Simulation summary

Within DFT (PBEsol), a 3-atom Al cluster on Ru(0001), with a full layer of H in fcc hollows (non-reacted adsorption configuration) (remark: the same calculation in r2SCAN+rVV10 missed its lab check; rests on an intact structure that is metastable against reacting with the surface; the heaped form may be barely stable, or a saddle) is found to have an energy of the heaped or upright form less the flat-lying form of 1.32 eV. Within RPBE, a 3-atom platinum cluster supported on bare β-Mo2N(001) (non-reacted adsorption configuration) (remark: the same calculation in r2SCAN+rVV10 missed its lab check; rests on an intact structure that is metastable against reacting with the surface; the flat form isn't level) is found to have an energy of the heaped or upright form less the flat-lying form of 1.63 eV. Ru_4 on O-terminated TiN(111), O filling every site of the next N layer (non-reacted adsorption configuration) was studied in RPBE (remark: the same calculation in r2SCAN+rVV10 missed its lab check; its magnetic state differs between methods; an idealized termination), where its energy of the heaped or upright form less the flat-lying form equals 0.32 eV. Within rev-vdW-DF2, Ir_3 on the (101) surface of α-cristobalite SiO2 bearing 4.9 F atoms per nm² (non-reacted adsorption configuration) (remark: the same calculation in r2SCAN+rVV10 missed its lab check; rests on an intact structure that is metastable against reacting with the surface) is found to have an energy of the heaped or upright form less the flat-lying form of -0.47 eV. Within r2SCAN+rVV10, a 6-atom Cu cluster on monolayer h-BN (unreacted with the surface) (remark: this method missed its lab check; the flat form isn't level) is found to have an energy of the heaped or upright form less the flat-lying form of -0.27 eV. Within r2SCAN+rVV10, Al_6 on single-layer WSe2 (non-reacted adsorption configuration) (remark: this method missed its lab check; the flat form isn't level) is found to have an energy of the heaped or upright form less the flat-lying form of -0.97 eV. Sn4 cluster on Cu(100) (non-reacted adsorption configuration) was studied in DFT (PBEsol) (remark: the same calculation in r2SCAN+rVV10 missed its lab check), where its energy of the heaped or upright form less the flat-lying form equals 1.08 eV. a cluster of 2 W atoms on adsorbate-free Si(100) in the p(2×2) buckled-dimer reconstruction (non-reacted adsorption configuration) was studied in r2SCAN+rVV10 (remark: this method missed its lab check; may include a change of the surface itself; an atom lies within the surface; rests on an intact structure that is metastable against reacting with the surface), where its energy of the heaped or upright form less the flat-lying form equals 1.53 eV. Within RPBE, Cu4 cluster on Co(0001) (non-reacted adsorption configuration) (remark: the same calculation in r2SCAN+rVV10 missed its lab check) is found to have an energy of the heaped or upright form less the flat-lying form of 0.56 eV. an adsorbed ruthenium cluster of 6 atoms on clean RuO2(110) (non-reacted adsorption configuration) was studied in DFT (PBEsol) (remark: the same calculation in r2SCAN+rVV10 missed its lab check; the slab's magnetism may be an artefact), where its energy of the heaped or upright form less the flat-lying form equals -0.89 eV. a 3-atom Ir cluster on bare rutile TiO2(110) (unreacted with the surface) was studied in DFT (PBEsol) (remark: the same calculation in r2SCAN+rVV10 missed its lab check; depends on the slab's thickness), where its energy of the heaped or upright form less the flat-lying form equals 0.19 eV. an adsorbed tantalum cluster of 2 atoms on clean GaN(10-10) (non-reacted adsorption configuration) was studied in HSE06+D3(BJ)//r2SCAN+rVV10 (remark: the same calculation in r2SCAN+rVV10 missed its lab check; rests on an intact structure that is metastable against reacting with the surface), where its energy of the heaped or upright form less the flat-lying form equals 2.79 eV. Within rev-vdW-DF2, graphene-supported Ir_3 cluster (non-reacted adsorption configuration) (remark: the same calculation in r2SCAN+rVV10 missed its lab check) is found to have an energy of the heaped or upright form less the flat-lying form of -0.05 eV. a 2-atom Co cluster on monolayer 1T-HfS2 (unreacted with the surface) was studied in r2SCAN+rVV10 (remark: this method missed its lab check; rests on an intact structure that is metastable against reacting with the surface), where its energy of the heaped or upright form less the flat-lying form equals 1.44 eV. Within rev-vdW-DF2, a 5-atom Pt cluster on bare monoclinic HfO2(-111) (unreacted with the surface) (remark: the same calculation in r2SCAN+rVV10 missed its lab check; the flat form isn't level) is found to have an energy of the heaped or upright form less the flat-lying form of -0.65 eV. Within RPBE, an adsorbed tungsten cluster of 4 atoms on clean TaC(100) (non-reacted adsorption configuration) (remark: the same calculation in r2SCAN+rVV10 missed its lab check) is found to have an energy of the heaped or upright form less the flat-lying form of 2.38 eV. a 2-atom Pd cluster on the hydroxylated α-Al2O3(0001) surface (bridging OH density 15.3 nm⁻²) (non-reacted adsorption configuration) was studied in HSE06+D3(BJ)//r2SCAN+rVV10 (remark: the same calculation in r2SCAN+rVV10 missed its lab check), where its energy of the heaped or upright form less the flat-lying form equals 0.08 eV. Mo4 cluster on Rh(111) (non-reacted adsorption configuration) was studied in r2SCAN+rVV10 (remark: this method missed its lab check; rests on an intact structure that is metastable against reacting with the surface; the slab's magnetism may be an artefact), where its energy of the heaped or upright form less the flat-lying form equals 1.53 eV. Co_3 on single-layer MoSe2 (non-reacted adsorption configuration) was studied in DFT (PBEsol) (remark: the same calculation in r2SCAN+rVV10 missed its lab check; rests on an intact structure that is metastable against reacting with the surface; the flat form isn't level), where its energy of the heaped or upright form less the flat-lying form equals 0.09 eV. In5 cluster on Ta(110) (non-reacted adsorption configuration) was studied in RPBE (remark: the same calculation in r2SCAN+rVV10 missed its lab check), where its energy of the heaped or upright form less the flat-lying form equals 0.50 eV. Pt ad-cluster of 3 atoms on Pt(111) (non-reacted adsorption configuration) was studied in DFT (PBEsol) (remark: the same calculation in r2SCAN+rVV10 missed its lab check), where its energy of the heaped or upright form less the flat-lying form equals 1.18 eV. a 5-atom Ti cluster on monolayer MoS2 (unreacted with the surface) was studied in r2SCAN+rVV10 (remark: this method missed its lab check; rests on an intact structure that is metastable against reacting with the surface), where its energy of the heaped or upright form less the flat-lying form equals 0.34 eV. Within DFT (PBEsol), a 4-atom W cluster on monolayer MoTe2 (unreacted with the surface) (remark: the same calculation in r2SCAN+rVV10 missed its lab check; rests on an intact structure that is metastable against reacting with the surface) is found to have an energy of the heaped or upright form less the flat-lying form of -1.06 eV. Within rev-vdW-DF2, Mo_5/1T-SnS2 (monolayer) (non-reacted adsorption configuration) (remark: the same calculation in r2SCAN+rVV10 missed its lab check; a much lower form may have been missed; a larger cell may hold a lower, longer shape; rests on an intact structure that is metastable against reacting with the surface; the flat form isn't level) is found to have an energy of the heaped or upright form less the flat-lying form of -0.67 eV. a 6-atom Ta cluster on Ir(111) (unreacted with the surface) was studied in r2SCAN+rVV10 (remark: this method missed its lab check; a larger cell may hold a lower, longer shape; the program warned about an electronic state), where its energy of the heaped or upright form less the flat-lying form equals 0.77 eV. Ru5 cluster on Ag(111) (non-reacted adsorption configuration) was studied in DFT (PBEsol) (remark: the same calculation in r2SCAN+rVV10 missed its lab check; its magnetic state differs between methods), where its energy of the heaped or upright form less the flat-lying form equals -0.43 eV. a 4-atom Rh cluster on the β-Si3N4(10-10) surface with NH2 and NH groups at 4.5 and 4.5 per nm², respectively (non-reacted adsorption configuration) was studied in rev-vdW-DF2 (remark: the same calculation in r2SCAN+rVV10 missed its lab check; may include a change of the surface itself; an atom lies within the surface; a lower flat form between the capping groups may have been missed; the flat form isn't level), where its energy of the heaped or upright form less the flat-lying form equals -0.75 eV. Ru_4 on single-layer WS2 (non-reacted adsorption configuration) was studied in r2SCAN+rVV10 (remark: this method missed its lab check), where its energy of the heaped or upright form less the flat-lying form equals -0.99 eV. Ni_6 cluster on the clean W-terminated WC(0001) surface (non-reacted adsorption configuration) was studied in RPBE (remark: the same calculation in r2SCAN+rVV10 missed its lab check; a larger cell may hold a lower, longer shape), where its energy of the heaped or upright form less the flat-lying form equals 1.34 eV. an adsorbed iridium cluster of 2 atoms on clean IrO2(110) (non-reacted adsorption configuration) was studied in r2SCAN+rVV10 (remark: this method missed its lab check; the thin slab distorts), where its energy of the heaped or upright form less the flat-lying form equals 2.33 eV. an adsorbed tantalum cluster of 4 atoms on clean AlN(10-10) (non-reacted adsorption configuration) was studied in HSE06+D3(BJ)//r2SCAN+rVV10 (remark: the same calculation in r2SCAN+rVV10 missed its lab check; the program warned about an electronic state; the flat form isn't level), where its energy of the heaped or upright form less the flat-lying form equals 1.28 eV. a 6-atom In cluster on Mo(110) (unreacted with the surface) was studied in r2SCAN+rVV10 (remark: this method missed its lab check; a larger cell may hold a lower, longer shape), where its energy of the heaped or upright form less the flat-lying form equals 1.08 eV.